First-principles data

- ScZr2Cu intermetallic (space group I4/mmm): r²SCAN colour CIELAB (L*) 79, colour CIELAB (a*) 3, colour CIELAB (b*) 0.00, colour CIELAB (C*) 3
- indium tin selenide (InSnSe3) (space group P-31m): r2SCAN+rVV10 electrons per atom (filled shells, Se 4p) 4.4, band centre from the valence band top (filled shells, Se 4p) -2.39 eV
- Fe(TeO3)F (space group P21/c): r2SCAN+U mean electron effective mass 13.00 electron masses
- silver iridium bromide (Ag6IrBr12) (space group R-3): r2SCAN+rVV10 nearest neighbours (Ir–Br) 2.47 Å, nearest neighbours (Ag–Br) 2.60 Å